LAK on r2SCAN geometries gives a Zn atom (bonded to 4 O; 2.73 Å from the defect) at an O vacancy holding one H (charge -1; as H on metal; the missing O was bonded to 2 In and 1 Zn; nearest metals In at 1.8 Å, In at 1.8 Å, Zn at 2.0 Å, Ga at 3.0 Å and Ga at 3.4 Å) in amorphous InGaZnO4 (cooled at 3 K/ps) (remark: such values missed their lab check; a learned potential made the glass; metals trap two of the electrons, and in HSE06 such forms are almost never as stable as charge +1) a C_Q (e²qQ/h) of ⁶⁷Zn of 35.2 MHz.

HSE06 on r2SCAN geometries predicts that a Zn atom (bonded to 4 O at 1.95 to 1.99 Å) (the higher in coupling of 2 such) in a-InGaZnO (In:Ga:Zn = 1:1:4) (no defects, quench #1) (remark: such values missed their lab check; a learned potential made the glass) has a C_Q (e²qQ/h) of ⁶⁷Zn of 2.9 MHz.

HSE06 on r2SCAN geometries gives a Zn atom (bonded to 4 O; 2.64 Å from the defect) at interstitial H (charge -1; as a hydroxyl; nearest metals Zn at 2.2 Å, Zn at 2.3 Å, Zn at 2.4 Å, Zn at 2.6 Å and In at 2.8 Å) in amorphous indium-zinc oxide (1:3 In:Zn) (remark: such values missed their lab check; a learned potential made the glass; it may ionize in a larger cell; metals trap two of the electrons, and in HSE06 such forms are almost never as stable as charge +1) a C_Q (e²qQ/h) of ⁶⁷Zn of 40.2 MHz.

LAK on r2SCAN geometries predicts that a Zn atom (bonded to 4 O; 3.65 Å from the defect) at an O vacancy holding one H (charge +1; as H on metal; the missing O was bonded to 2 Ga and 2 Zn; nearest metals Zn at 1.8 Å, Zn at 2.0 Å, Ga at 2.5 Å, Zn at 3.0 Å and Ga at 3.0 Å) in amorphous gallium-zinc oxide (1:1 Ga:Zn) (remark: such values missed their lab check; a learned potential made the glass) has a C_Q (e²qQ/h) of ⁶⁷Zn of -20.6 MHz.